First-principles data

Mo(110) with 0.9×10¹⁴ F/cm² on its terrace, etch step *MoOF2 + *F → MoOF3(g) (the Mo is an adatom, and takes F from the terrace), 1.12 nm² surface cell | rev-vdW-DF2//r²SCAN+rVV10 (remark: not checked against measurements; a structure isn't fully relaxed; the open-shell product is less sure) | overall energy barrier, desorption included (largest energy rise from any state to any later state): 4.25 eV
diffusion of C toward the bulk at the stepped Ir(211) surface, C areal density 1.4 nm⁻², from the energetically preferred site in the top 2.15 Å to that 2.15–4.3 Å below the surface | r²SCAN+rVV10 on rescaled rev-vdW-DF2 geometries | overall activation barrier E_a (not ZPE-corrected): 2.74 eV
hydroxylated monoclinic ZrO2(001), with 7.5 bridging OH per nm², reaction O-H* + Hf(NEtMe)4 → O-Hf(NEtMe)3* + HNEtMe (first ligand exchange), 1.07 nm² supercell | rev-vdW-DF2//r²SCAN+rVV10 (remark: r2SCAN+rVV10 missed its lab check on barriers) | overall activation energy (maximum energy increase from any state to any later state, including desorption): 0.85 eV
W(110) with 0.9×10¹⁴ F/cm² on its terrace, etch step *W + *F → WF(g) (the W is an adatom, and takes F from the terrace), 1.13 nm² surface cell | RPBE//r²SCAN+rVV10 (remark: not checked against measurements; a higher saddle may lie on the way; the open-shell product is less sure; the saddle may be that of another motion) | overall energy barrier, desorption included (largest energy rise from any state to any later state): 5.63 eV